NaLiTe (No. 129), (100) surface, 9.0-Å-thick slab | DFT (PBEsol) | calculated minimum direct band gap 1.995 eV
Ge4Si (I41/amd) | MACE-MPA-0 (machine-learned potential) | atomic volume 23 Å^3/atom